First-principles data

Within PET-MAD corrected by r²SCAN, by classical dynamics, Na23Sb7S31 (space group C2) (element: Na, temperature: 600, vacancies: 2) is found to have a log10 of Na's tracer diffusion coefficient (or its upper limit) at 600 K with 2% of its sites empty, in dynamics under a potential corrected by DFT of -5.16 cm²/s, a log ionic conductivity of Na (or its upper limit) at 600 K with 2% of its sites empty of -0.18 log₁₀ of S/cm and an activation energy of Na's diffusion with 2% of its sites empty, in dynamics under a potential corrected by DFT of 0.18 eV.
Within PET-MAD corrected by r²SCAN, by classical dynamics, NaTaWS4 (space group Pmmn) (element: Na, temperature: 600, vacancies: 2) is found to have a log10 of Na's tracer diffusion coefficient (or its upper limit) at 600 K with 2% of its sites empty, in dynamics under a potential corrected by DFT of -5.25 cm²/s, a log ionic conductivity of Na (or its upper limit) at 600 K with 2% of its sites empty of -0.64 log₁₀ of S/cm and an activation energy of Na's diffusion with 2% of its sites empty, in dynamics under a potential corrected by DFT of 0.25 eV.
Within PET-OMAD corrected by PBEsol, by classical dynamics, Na7O2(PO4) (space group P2_13) (element: Na, temperature: 600, vacancies: 2) is found to have a log10 of Na's tracer diffusion coefficient (or its upper limit) at 600 K with 2% of its sites empty, in dynamics under a potential corrected by DFT of -5.51 cm²/s, a log10 of Na's ionic conductivity (or its upper limit) at 600 K with 2% of its sites empty, in dynamics under a potential corrected by DFT of -0.46 S/cm and an activation energy of Na's diffusion with 2% of its sites empty, in dynamics under a potential corrected by DFT of 0.25 eV.
Within PET-MAD corrected by r²SCAN+rVV10, by classical dynamics, Cs2NaTaSe4 (space group Fddd) (remark: an upper limit) is found to have a log10 of Na's tracer diffusion coefficient (or its upper limit) at 600 K with 2% of its sites empty, in dynamics under a potential corrected by DFT of -7.07 cm²/s and a log ionic conductivity of Na (or its upper limit) at 600 K with 2% of its sites empty of -3.08 log₁₀ of S/cm.